compound & symmetry & theory & remark & total magnetic moment per atom [Bohr magnetons per atom] \\
\hline
Ba2Sr3Mn5O15 & P4/mmm & r²SCAN+U & - & 0.00 \\
Co5S4Br2 & P-3m1 & r²SCAN+rVV10 & - & 0.00 \\
Sr2MnHfO6 & I4/m & r²SCAN+U & - & 0.00 \\
NaNbS2 & P63/mmc & rev-vdW-DF2 & - & 0.00 \\
Ti2Cu3 & P4/nmm & r2SCAN & - & 0.00 \\
NaTaWS4 & Pmma & r2SCAN & - & 0.00 \\
Zn4TlP3 & P4/mmm & r2SCAN & - & 0.00 \\
DyBi2O4Br & P4/mmm & PBE & 4f moments left out & 0.00 \\
Lu2HfRe5Al & R-3m & r2SCAN & - & 0.00 \\
β′-molybdic anhydride & - & r²SCAN+U & - & 0.00 \\
cubic tin(IV) oxide & Pa-3 & r²SCANh & - & 0.00 \\
Li3Ni2H10 & Fmmm & r2SCAN & - & 0.00 \\